Tl diffusion via the O–Si⁴⁺–O path around site 30 (∠Si–O–Si = 161° and 154°) in Si(001)/SiO2 interface model A at a strain of +2.6% | PET-MAD (a learned potential) | net energy change on hopping 6.74 eV | hopping barrier 6.74 eV
nitrogen diffusing via Si⁰–Si²⁺–CH2 (CH2 substituted for oxygen) at the SiO2/Si(110) interface strained by +4.4% (model A, entry 70: Si–Si bond length 2.40 Å, Si–O–Si bond angle 157°) | r²SCAN (VASP, relaxed) | net energy change on hopping 0.238 eV | hopping barrier 1.90 eV